Ba2O6RuTa in P4/mmm, no. 123, nitrogen replacing oxygen (next to 2 Ta), on 1 of 24 sublattice sites by SevenNet-l3i5 (machine-learned potential) → substitutional energy 3.39 eV
AgAuTa in P4/nmm, no. 129 by PET-MAD-S 1.6 (machine-learned potential) (remark: without LO-TO splitting) → highest Γ-point phonon frequency 164 cm^-1
MgMnSc2 in P4/mmm, no. 123, (110)-oriented surface, d_slab = 4.5 Å by LDA+SOC (remark: doubtful: it includes the strain energy of another functional's geometry) → surface energy σ 1.34 J/m2
Fe7Ir in I4/mmm, no. 139, (100)-oriented surface, d_slab = 6.0 Å by DFT-r2SCAN (remark: doubtful) → spin polarisation near the Fermi level -59.06 %
Na4TiO4 in P-1, neutral O vacancy (site 2 of 4), 36-atom cell by DFT-r2SCAN → maximum host-atom displacement 0.154 angstrom
Al2BGa2N5 in Imm2, no. 44, silicon replacing nitrogen (site 1 of 5), x_Si = 10% by DFT-HSE06 → calculated HOMO-LUMO gap 0.000 eV
Y5SbBi4 in Immm by DFT-r2SCAN → calculated band gap E_g 0.00 eV
Pb3S2Te3Zn2 in Cm, no. 8, neutral tellurium vacancy (site 2 of 3), 30-site supercell, all Δμ = 0 relative to the elemental phases by DFT-PBEsol → ΔE_f 1.14 eV
Ba2LaFe3O9 in P-3m1, neutral Fe vacancy (site 2 of 2), 45-atom cell by DFT-PBEsol → mean density of states in a window of roughly ±0.4 eV centred on E_F 0.262 states/eV per atom, spin polarisation near the Fermi level -40.43 %, total spin magnetic moment of the cell 26.42 μ_B, largest on-site spin moment 2.918 μ_B
AgAlGa3 in P63mc, no. 186, neutral gallium-on-silver antisite defect, 40-atom supercell by mBEEF (remark: doubtful) → mean density of states in a window of roughly ±0.4 eV centred on E_F 0.323 states/eV per atom
BiCuSe3Sn in P21/m, no. 11, neutral copper-on-tin antisite defect, 24-atom supercell by DFT-r2SCAN → calculated max. energy gap near E_F 0.636 eV, calculated HOMO-LUMO gap 0.044 eV
Pd8Ga6SnGe in R3 by DFT-PBEsol → volume per atom 15.1 Å³ per atom
AsIrTe in P21/c, no. 14 by DFT-HSE06 (remark: doubtful: it includes the strain energy of another functional's geometry) → enthalpy of formation -0.64 eV atom⁻¹
damiaoite (In2Pt), cobalt replacing platinum, on 1 of 8 sublattice sites by DFT-r2SCAN → mean density of states in a window of roughly ±0.4 eV centred on E_F 0.427 states/eV per atom
AlRu2W in Fm-3m, no. 225, neutral ruthenium-on-aluminum antisite defect, 32-atom supercell by DFT-r2SCAN → mean outward relaxation of the nearest neighbours around the defect 0.098 angstrom, maximum host-atom displacement 0.113 angstrom
Ge4Ni6Sc in P-6m2, no. 187, silicon replacing germanium (9-fold site), on 1 of 12 sublattice sites by DFT-PBEsol → substitutional energy -0.85 eV
Ca4PdPt3In2 in P1 by DFT-r2SCAN → compression modulus 74 GPa
Nb2Tl5S4Cl9 in Immm, Si substituting for Tl (6-fold site), 1 in 10 by DFT (LDA) (remark: doubtful: it includes the strain energy of another functional's geometry) → substitutional energy 2.61 eV
Cs2ZnSi in Cmcm, neutral Cs vacancy, 32-atom cell by DFT-HSE06 (remark: doubtful) → total spin magnetic moment of the cell 1 μ_B
AsISr2 in R-3m, no. 166, (11-20)-oriented surface, d_slab = 18.2 Å by DFT-HSE06 → calculated smallest direct gap 1.738 eV
GaMnRh2 in Fm-3m, no. 225 by DFT (LDA) → mean density of states in a window of roughly ±0.4 eV centred on E_F 0.622 states/eV per atom, spin polarisation near the Fermi level 76.76 %, largest on-site spin moment 3.253 μ_B
Co3Sc2Zr in P4/mmm, no. 123, (110)-oriented surface, d_slab = 8.8 Å by HSEsol → mean density of states in a window of roughly ±0.2 eV centred on E_F 0.441 states/eV per atom, spin polarisation near the Fermi level 12.68 %, largest on-site spin moment 1.675 μ_B
Zn4SeTe3 in P-43m, neutral Zn interstitial, 32-atom cell, from the pure elements by DFT (LDA) (remark: doubtful: it includes the strain energy of another functional's geometry) → ΔE_f 2.18 eV
Ru2V3 in P4/mmm, no. 123, (110)-oriented surface, d_slab = 8.4 Å by DFT-r2SCAN → nearest-neighbor distance averaged over all atoms 2.499 angstrom, vertical distance between the film's topmost and bottommost nuclei 6.488 angstrom, closest atom–atom distance 2.406 angstrom
ordered Sc2S2.5Se0.5 in C2/m, no. 12, (010)-oriented surface, d_slab = 3.7 Å by DFT-HSE06 → E_vac − E_CBM 4.04 eV
Ba2IrO3 in Immm, no. 71 by PET-MAD-S 1.6 (machine-learned potential) → volume per atom 17.5 Å³ per atom
AlIO6Ra in P312, no. 149, neutral native iodine interstitial, 27-site supercell, all Δμ = 0 relative to the elemental phases by SCAN (remark: doubtful: it includes the strain energy of another functional's geometry) → ΔE_f 3.79 eV
Hf3NbCN2 in I4mm, W substituting for Hf (4-fold site), 1 in 15 by TM → mean density of states in a window of roughly ±0.4 eV centred on E_F 0.403 states/eV per atom
AlIr4La2Sn3 in P-4m2, no. 115, neutral tin vacancy (5-fold site), 30-site supercell, all Δμ = 0 relative to the elemental phases by PET-MAD-S 1.6 (machine-learned potential) → ΔE_f 2.46 eV
Sc2CuS, (110) film, about 10 Å thick (on the ordered crystal's own axes), with Lu for the outermost Sc by DFT-r2SCAN → E_vac − E_F 2.98 eV
Cl4K2Ni in I4/mmm, no. 139, (001)-oriented surface, d_slab = 15.0 Å by DFT-PBEsol (remark: doubtful) → surface energy σ 0.09 J/m2
CaLa2Cu4Si4 in Immm, neutral Cu vacancy (4-fold site), 33-atom cell, from the pure elements by N12 (remark: doubtful: it includes the strain energy of another functional's geometry) → ΔE_f 2.10 eV